First-principles data

Task: estimate the r²SCAN result for the (010) monoclinic cobalt nickel silicide CoNi3Si4 surface (Pm, No. 6) (remark: on the NiSi side of (010), next to Si).
Answer: dissociation barrier of adsorbed NH3 (r2SCAN) 0.46 eV, transition-state (TS) energy for NH3 splitting at the r2SCAN level -0.47 eV and adsorption energy ΔE_ads of NH3 dissociated into neighboring fragments, calculated with r2SCAN -1.39 eV

Task: estimate the r²SCAN result for the (100) cubic ytterbium aluminum oxide Yb3AlO surface (Pm-3m, No. 221) (remark: on the YbAl side of (100), N next to Yb, H to Al and Yb).
Answer: dissociation barrier of adsorbed NH3 (r2SCAN) 1.05 eV, r²SCAN barrier height Eb for dissociative chemisorption of gaseous NH3 0.25 eV and transition-state (TS) energy for NH3 splitting at the r2SCAN level 0.249 eV

Task: estimate the r²SCAN result for the (10-14) rhombohedral zirconium niobium carbide ZrNbC2 surface (R-3m, No. 166) (remark: on (10−14), N next to Zr, H to C and Zr).
Answer: dissociation barrier of adsorbed NH3 (r2SCAN) 0.95 eV, r²SCAN barrier height Eb for dissociative chemisorption of gaseous NH3 0.11 eV and transition-state (TS) energy for NH3 splitting at the r2SCAN level 0.111 eV

Q: What does r²SCAN give for the (100) cubic nickel gallium oxide Ni2GaO4 surface (Fd-3m, No. 227) (remark: on the NiO2 side of (100), N next to Ni, H to O)?
A: The dissociation barrier of adsorbed NH3 (r2SCAN) is 0.57 eV, the adsorption energy ΔE_ads of NH3 dissociated into neighboring fragments, calculated with r2SCAN is -0.27 eV and the transition-state (TS) energy for NH3 splitting at the r2SCAN level is -0.231 eV.

Q: What does r²SCAN give for the (110) surface of NbSn (P213) (remark: on (110), next to Nb)?
A: The dissociation barrier of adsorbed NH3 (r2SCAN) is 0.59 eV and the transition-state (TS) energy for NH3 splitting at the r2SCAN level is -0.45 eV.

Task: estimate the r²SCAN result for the (10-12) trigonal zirconium titanium nitride Zr2TiN3 surface (P-3m1, No. 164) (remark: on (10−12), N next to Zr, H to N and Zr).
Answer: dissociation barrier of adsorbed NH3 (r2SCAN) 0.77 eV and transition-state (TS) energy for NH3 splitting at the r2SCAN level -0.051 eV

Q: What does r²SCAN give for the (11-20) rhombohedral Fe-Co-Al compound Fe4CoAl2 surface (R-3m, No. 166) (remark: on (11−20), nearest to Fe)?
A: The dissociation barrier of adsorbed NH3 (r2SCAN) is 0.96 eV, the r²SCAN barrier height Eb for dissociative chemisorption of gaseous NH3 is 0.15 eV and the transition-state (TS) energy for NH3 splitting at the r2SCAN level is 0.151 eV.

Task: estimate the r²SCAN result for the (021) orthorhombic La-Bi compound LaBi2 surface (Cmcm, No. 63) (remark: on (021), N next to La, H to Bi and La).
Answer: dissociation barrier of adsorbed NH3 (r2SCAN) 1.74 eV, r²SCAN barrier height Eb for dissociative chemisorption of gaseous NH3 0.88 eV and transition-state (TS) energy for NH3 splitting at the r2SCAN level 0.883 eV

Task: estimate the r²SCAN result for the (001) orthorhombic molybdenum nickel silicide Mo12NiSi3 surface (Pmmm, No. 47) (remark: on the Mo2Si side of (001), next to Mo).
Answer: dissociation barrier of adsorbed NH3 (r2SCAN) 0.51 eV, adsorption energy ΔE_ads of NH3 dissociated into neighboring fragments, calculated with r2SCAN -2.14 eV and transition-state (TS) energy for NH3 splitting at the r2SCAN level -0.694 eV

Q: What does r²SCAN give for the (11-21) surface of C40 TiSi2 (P6222) (remark: on (11−21), N next to Ti, H to Si and Ti)?
A: The dissociation barrier of adsorbed NH3 (r2SCAN) is 1.18 eV, the transition-state (TS) energy for NH3 splitting at the r2SCAN level is -0.163 eV and the adsorption energy ΔE_ads of NH3 dissociated into neighboring fragments, calculated with r2SCAN is -0.90 eV.

Q: What does r²SCAN give for the (100) orthorhombic Pr-Ni-Ga compound PrNi2Ga3 surface (Cmcm, No. 63) (remark: on the PrGa side of (100), N next to Pr, H to Ga and Pr)?
A: The dissociation barrier of adsorbed NH3 (r2SCAN) is 0.75 eV, the adsorption energy ΔE_ads of NH3 dissociated into neighboring fragments, calculated with r2SCAN is -1.41 eV and the transition-state (TS) energy for NH3 splitting at the r2SCAN level is -0.103 eV.

Task: estimate the r²SCAN result for the (0001) hexagonal titanium niobium boride TiNbB4 surface (P6/mmm, No. 191) (remark: on the Ti side of (0001), next to Ti).
Answer: dissociation barrier of adsorbed NH3 (r2SCAN) 0.29 eV, transition-state (TS) energy for NH3 splitting at the r2SCAN level -0.76 eV and adsorption energy ΔE_ads of NH3 dissociated into neighboring fragments, calculated with r2SCAN -3.10 eV

Q: What does r²SCAN give for the (112) tetragonal Ba-Zn-In compound BaZnIn3 surface (I4mm, No. 107) (remark: on the In side of (112), next to Ba and In)?
A: The dissociation barrier of adsorbed NH3 (r2SCAN) is 1.50 eV, the r²SCAN barrier height Eb for dissociative chemisorption of gaseous NH3 is 0.86 eV, the adsorption energy ΔE_ads of NH3 dissociated into neighboring fragments, calculated with r2SCAN is -0.23 eV and the transition-state (TS) energy for NH3 splitting at the r2SCAN level is 0.857 eV.

Q: What does r²SCAN give for the (111) surface of LiGa (Fd-3m) (remark: on (111), N next to Li, H to Ga and Li)?
A: The dissociation barrier of adsorbed NH3 (r2SCAN) is 1.23 eV, the r²SCAN barrier height Eb for dissociative chemisorption of gaseous NH3 is 0.60 eV and the transition-state (TS) energy for NH3 splitting at the r2SCAN level is 0.602 eV.

Task: estimate the r²SCAN result for the (011) surface of Er7Ni2Te2 (Imm2) (remark: on the first side of (011), N next to Er, H to Er and Ni).
Answer: dissociation barrier of adsorbed NH3 (r2SCAN) 0.56 eV, adsorption energy ΔE_ads of NH3 dissociated into neighboring fragments, calculated with r2SCAN -2.38 eV and transition-state (TS) energy for NH3 splitting at the r2SCAN level -0.377 eV

Q: What does r²SCAN give for the (001) tetragonal La9Sb5O5 surface (P4/n, No. 85) (remark: on (001), N next to La, H to La and Sb)?
A: The dissociation barrier of adsorbed NH3 (r2SCAN) is 1.37 eV, the r²SCAN barrier height Eb for dissociative chemisorption of gaseous NH3 is 0.65 eV and the transition-state (TS) energy for NH3 splitting at the r2SCAN level is 0.647 eV.

Q: What does r²SCAN give for the (211) cubic hafnium cobalt germanide Hf4Co7Ge6 surface (Im-3m, No. 229) (remark: on (211), N next to Hf, H to Co and Hf)?
A: The dissociation barrier of adsorbed NH3 (r2SCAN) is 0.72 eV, the adsorption energy ΔE_ads of NH3 dissociated into neighboring fragments, calculated with r2SCAN is -1.87 eV and the transition-state (TS) energy for NH3 splitting at the r2SCAN level is -0.749 eV.

Q: What does r²SCAN give for the (11-21) hexagonal Zr-Co-Sn compound ZrCoSn surface (P-62m, No. 189) (remark: on the ZrCo side of (11−21), N next to Co and Zr, H to Co)?
A: The dissociation barrier of adsorbed NH3 (r2SCAN) is 0.77 eV and the transition-state (TS) energy for NH3 splitting at the r2SCAN level is -0.414 eV.

Q: What does r²SCAN give for the (001) tetragonal lanthanum oxide La2O surface (P4/mmm, No. 123) (remark: on the LaO side of (001), next to La)?
A: The dissociation barrier of adsorbed NH3 (r2SCAN) is 0.65 eV, the adsorption energy ΔE_ads of NH3 dissociated into neighboring fragments, calculated with r2SCAN is -1.96 eV and the transition-state (TS) energy for NH3 splitting at the r2SCAN level is -0.033 eV.

Q: What does r²SCAN give for the (10-14) hexagonal praseodymium zinc germanide PrZnGe surface (P63/mmc, No. 194) (remark: on (10−14), N next to Pr, H to Ge and Pr)?
A: The dissociation barrier of adsorbed NH3 (r2SCAN) is 0.88 eV, the adsorption energy ΔE_ads of NH3 dissociated into neighboring fragments, calculated with r2SCAN is -1.22 eV and the transition-state (TS) energy for NH3 splitting at the r2SCAN level is -0.086 eV.

Q: What does r²SCAN give for the (010) surface of Ba2AlSi (Amm2) (remark: on (010), N next to Ba, H to Al and Ba)?
A: The dissociation barrier of adsorbed NH3 (r2SCAN) is 0.64 eV, the transition-state (TS) energy for NH3 splitting at the r2SCAN level is -0.134 eV and the adsorption energy ΔE_ads of NH3 dissociated into neighboring fragments, calculated with r2SCAN is -2.01 eV.

Q: What does r²SCAN give for the (130) orthorhombic Nb3GeC surface (Cmcm, No. 63) (remark: on (130), next to Nb)?
A: The dissociation barrier of adsorbed NH3 (r2SCAN) is 0.98 eV, the adsorption energy ΔE_ads of NH3 dissociated into neighboring fragments, calculated with r2SCAN is -1.45 eV and the transition-state (TS) energy for NH3 splitting at the r2SCAN level is -0.089 eV.

Q: What does r²SCAN give for the (100) tetragonal scandium sulfide Sc3S4 surface (I4/mmm, No. 139) (remark: on (100), N next to Sc, H to S)?
A: The dissociation barrier of adsorbed NH3 (r2SCAN) is 1.61 eV, the r²SCAN barrier height Eb for dissociative chemisorption of gaseous NH3 is 0.56 eV, the adsorption energy ΔE_ads of NH3 dissociated into neighboring fragments, calculated with r2SCAN is 0.14 eV and the transition-state (TS) energy for NH3 splitting at the r2SCAN level is 0.558 eV.

Task: estimate the r²SCAN result for the (100) orthorhombic AgAsS surface (Pnma, No. 62) (remark: on (100), N next to Ag, H to S).
Answer: dissociation barrier of adsorbed NH3 (r2SCAN) 2.41 eV, r²SCAN barrier height Eb for dissociative chemisorption of gaseous NH3 1.77 eV, adsorption energy ΔE_ads of NH3 dissociated into neighboring fragments, calculated with r2SCAN 1.01 eV and transition-state (TS) energy for NH3 splitting at the r2SCAN level 1.774 eV